- gas-phase reaction MoO2(acac)2 + SiH3NHSiH3 → MoO(N(SiH3)2)(acac)2(OH), second reactant: a molecular model of an imide bridge; surface modeled: silicon nitride; acac: acetylacetonate: ωB97X-D3(BJ) H-N distance (broken bond, in the product) 3.58 Å, H-N Mayer bond order (broken bond, in the product) 0.00, Mo-N distance (new bond in the product) 1.94 Å, Mo-N Mayer bond order (new bond in the product) 1.06, H-O distance (new bond in the product) 1.02 Å, H-O Mayer bond order (new bond in the product) 0.83